DFT results

formula  space group  system  functional  remark  result
amorphous gallium-zinc oxide (1:1 Ga:Zn)  -  O atom (bonded to 1 Ga and 2 Zn; 3.56 Å from the defect) at interstitial H (charge +1; as a hydroxyl; nearest metals Zn at 2.4 Å, Zn at 2.5 Å, Zn at 2.5 Å, Ga at 3.0 Å and Zn at 3.0 Å)  HSE06 on r2SCAN geometries  such values missed their lab check; a learned potential made the glass  C_Q(¹⁷O) 3.59 MHz
cubic ZnSe  -  selenium–zinc divacancy (VSe–VZn), in its lowest form at each charge  DFT-HSE06  not checked against measurements  Fermi level above E_V at which the stable charge state changes between 0 and -2, for a hydrostatic volume change of -1.5% 2.049 eV; (0/-2) transition level above the valence band maximum under -2% biaxial (001) in-plane strain, for the lowest-energy orientation 1.976 eV; (0/-2) charge transition level above the VBM at -1% strain under uniaxial stress along [110], most favorable defect orientation 2.085 eV; (0/-2) charge transition level above the VBM at +1% strain under uniaxial stress along [110], most favorable defect orientation 2.174 eV
Cu  Fm3̄m, #225  pair of substitutional Mn and F atoms on the Cu sublattice, 108-site supercell, 4.00 Å apart, on lattice sites 3.57 Å apart, sharing no host neighbours  DFT-r2SCAN  this method missed its lab check on indium's pairs in Cu and Ag  binding energy E_b (positive values indicate an attractive interaction) -0.024 eV
Mo  Im3̄m, #229  brittle cleavage along a (100) sheet of Al solutes occupying Mo lattice sites, 2.52 Al per nm² or 1 per 4 primitive cells of the plane, neutral cell, cut between atomic planes 1.58 Å apart  DFT-r2SCAN  this method missed its lab check; r2SCAN probably overstates the clean faces' magnetism  change in relaxed work of separation per Al atom (bulk-to-surface segregation energy, negative if embrittling) -1.23 eV; change in relaxed work of separation ΔW_sep/W_sep,0 relative to the pure crystal -7.3 %
amorphous In₂O₃  -  In atom (neighbours O at 1.99, 2.08, 2.11, 2.23 and 2.36 Å; nearest metal In at 3.24 Å; 2.27 Å from the defect) at an O vacancy (charge +2; the missing O was bonded to 3 In; nearest metals In at 2.3 Å, In at 2.3 Å, In at 2.6 Å, In at 3.0 Å and In at 3.5 Å)  DFT-r2SCAN  such values missed their lab check, which had only other elements; a learned potential made the glass; includes a lasting rearrangement of the glass  ¹¹⁵In NMR quadrupolar coupling parameter C_Q -382 MHz; electric field gradient asymmetry parameter 0.58
CH₃O adsorbed on Ru(0001) precovered with 3.1 Me-amd per nm²  -  1.59 nm² cell, Me-amd: N,N'-dimethylacetamidinate  optB88-vdW//rev-vdW-DF2  the same calculation in rev-vdW-DF2 missed its lab check on clean surfaces; the clean surface's cell may differ in width  adsorption energy relative to that on the clean surface (positive = destabilized) 0.73 eV
fluorinated (1̄11)-oriented surface of monoclinic-phase HfO₂ with fluorine at 18.3 atoms per square nanometre  -  one impact of a neutral 25 eV Xe atom, incident along the normal, on a line that passes 1.14 Å from F 1.0 Å above the top and 1.30 Å from Hf 0.5 Å below the top, slab at 0 K  RPBE on r2SCAN geometries  not checked against measurements; one trajectory, not a mean; too near zero to tell its sign  residual energy change ΔE (relaxed slab and departed species at rest minus unperturbed slab and free projectile) -0.17 eV
clean InP(110) slab  -  band of the In-Cl stretch of Cl bonded to In (one mode per cell) at the reacting site after the step HfCl4 → HfCl3* + Cl*, 1.5 nm² cell  rev-vdW-DF2  the product may have lower forms  harmonic normal-mode frequency 304 1/cm
α-cristobalite SiO2(101) with 4.9 single silanols per nm²  -  band of the Si-O stretch of OH bonded to In and Si (one mode per cell) at the reacting site after the step O-H* + InMe3 → O-InMe2* + CH4, 1.6 nm² cell  r2SCAN+rVV10  the product may have lower forms  ⟨d⟩ of the stretching bonds 1.660 Å; interatomic force constant along the bond axis, from the Cartesian Hessian 21.0 eV/Å²
amorphous In-Zn oxide (In:Zn = 1:5)  -  Zn atom (bonded to 5 O; to 4 O without the defect; 2.17 Å from the defect) at interstitial H (charge -1; as a hydroxyl; nearest metals Zn at 2.2 Å, Zn at 2.3 Å, Zn at 2.4 Å, Zn at 2.4 Å and Zn at 2.5 Å)  HSE06 on r2SCAN geometries  such values missed their lab check; a learned potential made the glass; metals trap two of the electrons, and in HSE06 such forms are almost never as stable as charge +1; includes a lasting rearrangement of the glass  ⁶⁷Zn quadrupole coupling C_Q (eQV_zz/h) 15.0 MHz
reaction Al(CH₃)₂Cl* → Al(CH₃)₂* + Cl* on Al-terminated Al₃Ti(110) precovered with 10.0 Cl per nm²  -  1.4 nm² cell  harmonic transition-state theory on rev-vdW-DF2  this method missed its lab check on clean surfaces' barriers; the surface itself rearranges; counts from the reactant's rearranged layer; may include a further rebuilding of the surface; may be too fast, as any rise to the separated fragments isn't counted  log10 of the probability of reaction per impinging gas molecule at 300 °C, provided the layer does not block it -29.5
gas-phase proton-transfer reaction IrF₆ + CH₃SH → Ir(CH₃S)F₅ + HF  -  -  ωB97X-D3(BJ)  spin-contaminated; a ground state's spin is unsure  change in entropy from reactants to products at 298 K and 1 bar 2.5 J/(mol K); vibrational zero-point term in Δ_rH -5.0 kJ/mol
CdTe  F-43m  interstitial Ag at the perfect screw dislocation, Burgers vector 1/2⟨110⟩, line along ⟨110⟩, core structure: shuffle set, in the middle of a six-membered ring, one defect per 18.5 Å of line  HSE06 on r2SCAN geometries  the same calculation in r2SCAN missed its lab check in Si; the core shifts or is rebuilt, so it depends on the defects' spacing  binding energy to the dislocation (positive = attractive) at a Fermi level 0.12 eV above the VBM 1.16 eV; binding energy to the dislocation (positive = attractive) at a Fermi level 1.41 eV above the VBM 0.67 eV
In-Ga-Zn oxide (amorphous, 1:4:1 metal atomic ratio)  -  Zn atom (bonded to 5 O; 3.00 Å from the defect) at interstitial H (charge +1; as a hydroxyl; nearest metals Ga at 2.4 Å, Ga at 2.4 Å, Ga at 2.8 Å, Zn at 3.0 Å and Ga at 3.1 Å)  HSE06 on r2SCAN geometries  such values missed their lab check; a learned potential made the glass; the sign means little, as η is near 1  ⁶⁷Zn quadrupole coupling C_Q (eQV_zz/h) -29.4 MHz
gas-phase ion-pair formation e⁻ + Ni(NMe2) → Ni⁻ + NMe2⁺ (rearranged) + e⁻  -  -  PBE0-D3(BJ)//ωB97X-D3(BJ)  not checked against measurements; the double hybrid and the other functionals disagree  reaction threshold energy from thermochemistry at 0 K 6.96 eV
In-Ga-Zn oxide (amorphous, 3:1:1 metal atomic ratio)  -  In atom (bonded to 6 O; 3.39 Å from the defect) at an O vacancy (charge 0; the missing O was bonded to 1 In and 2 Ga; nearest metals In at 1.5 Å, Ga at 1.6 Å, Ga at 2.4 Å, Zn at 2.7 Å and In at 3.4 Å)  DFT-r2SCAN  not checked against measurements; a learned potential made the glass; with the core hole its sign may differ  initial-state In 1s core-level binding energy shift relative to the In average in the defect-free film 0.12 eV; initial-state In 1s core-level binding energy shift relative to the same atom in the defect-free structure 0.10 eV